First-principles data

With optB88-vdW, we obtain for Nb(Ta) in PtCo₅TaTi (Pmm2) (on 1 of 4 sublattice sites) an electronic density of states near the Fermi level (within about 0.4 eV) of 1.040 states/eV per atom.

Calculations on Sb(S) in Mo₃NbSSe₇ (P3m1) (on 1 of 4 sublattice sites) with rVV10 yield an electronic density of states near the Fermi level (within about 0.4 eV) of 0.328 states/eV per atom.

Calculations on a neutral Y-on-Pt antisite in YPt2Cu (P4/mmm) (32-atom cell) with hybrid DFT (HSE06) yield an electronic density of states near the Fermi level (within about 0.4 eV) of 0.243 states/eV per atom.

With optB88-vdW, we obtain for Zr substituting for Hf (15-fold site) in Hf3Se (Cmcm) (1 in 18) an electronic density of states near the Fermi level (within about 0.4 eV) of 0.646 states/eV per atom.

With DFT (r2SCAN), we obtain for Zr₅Sb₃As (P6₃/mcm) an electronic density of states near the Fermi level (within about 0.4 eV) of 0.529 states/eV per atom.

With hybrid DFT (HSE06), we obtain for LaCoGe3 (I4mm) an electronic density of states near the Fermi level (within about 0.4 eV) of 0.278 states/eV per atom.

Calculations on Rh substituting for Co in Ir7Co (Fm-3m) (1 in 4) with DFT (PBEsol) yield an electronic density of states near the Fermi level (within about 0.4 eV) of 1.090 states/eV per atom, a near-EF spin polarization of 5.09 % and a largest on-site spin moment of 1.315 Bohr magnetons.

With DFT (PBEsol), we obtain for neutral V(Sb) (8-fold site) in SnHf₂Sb₃ (P4̄m2) (supercell of 24 atoms) an electronic density of states near the Fermi level (within about 0.4 eV) of 0.433 states/eV per atom.

With optB86b-vdW, we obtain for Ba3Ru2BiO9 (P-3m1) an electronic density of states near the Fermi level (within about 0.4 eV) of 0.583 states/eV per atom.

Calculations on HgRhPd₃La (R3m) with BEEF-vdW yield an electronic density of states near the Fermi level (within about 0.4 eV) of 0.818 states/eV per atom and an energy of mixing ΔE_mix (reference states: LaPd₄Hg and LaRh₄Hg, both in space group F4̄3m) of 30.42 meV per atom.

Calculations on a neutral Ga-on-Cu antisite (site 1 of 4) in Cu4GaTe5 (Cm) (30-atom cell) with DFT (LDA) yield an electronic density of states near the Fermi level (within about 0.4 eV) of 0.471 states/eV per atom.

With hybrid DFT (HSE06), we obtain for Cu substituting for Ir in IrSb (P63/mmc) (1 in 24) an electronic density of states near the Fermi level (within about 0.4 eV) of 0.356 states/eV per atom.